First-principles data

## amorphous InGaZnO4 of low density (5.53 g/cm³), O atom (neighbours Ga at 1.81 Å (which has 3 O), In at 2.16 Å (5 O), In at 2.18 Å (6 O); 3.17 Å from the defect) at an O vacancy (charge +1; the missing O was bonded to 3 In and 1 Ga; nearest metals In at 1.8 Å, Ga at 2.0 Å, In at 2.5 Å, In at 2.6 Å and Zn at 3.2 Å)
LAK on r2SCAN geometries results
remark: a learned potential made the glass; this form is never the stable one in HSE06
s-projected atomic spin population (PAW sphere): 0.004 electrons
spin-up minus spin-down p occupancy of the atom's PAW sphere: 0.060 electrons

## α-cristobalite SiO2(101) with 4.9 single silanols per nm², gain peak (mostly the O-H stretch of hydrogen-bonded OH bonded to Si; the 3rd highest in wavenumber of 3 such) in the infrared difference spectrum (after less before, reacting groups only, field normal to the surface, 20 cm-1 line width) of the step O-H* + Si(nPr)(OMe)3 → O-Si(nPr)(OMe)2* + MeOH, 1.6 nm² cell
r2SCAN+rVV10 results
remark: not checked against measurements; the product may have lower forms
per-cell gain in infrared absorption intensity, given as that of one equally tall line: 250 km/mol

## hydroxylated monoclinic ZrO2(-111), with 4.5 bridging OH per nm², reaction BuSH → SBu* + H* (by S-H scission; BuSH = butanethiol), 1.33 nm² cell, gas at 10 Pa
transition-state theory on ωB97M-V//r2SCAN+rVV10 results
remark: r2SCAN+rVV10 missed its lab check on sticking probabilities; includes a rearrangement of the surface; the product can fall back, so it assumes a further step that takes 1 s
log10 of the site-normalized net reaction rate in s⁻¹ at 150 °C, with competing channels neglected: 0.0
log10 of the site-normalized net reaction rate in s⁻¹ at 250 °C, with competing channels neglected: -2.7
log10 of the site-normalized net reaction rate in s⁻¹ at 350 °C, with competing channels neglected: -4.5
log10 of the site-normalized net reaction rate in s⁻¹ at 450 °C, with competing channels neglected: -5.8

## reaction Ru(acac)* → Ru* + acac* on Ru(10-15), acac: acetylacetonate
r2SCAN+rVV10//rev-vdW-DF2 results
remark: this method puts whole depositions too far uphill
ΔE<sub>rxn</sub> (species adsorbed separately): -0.06 eV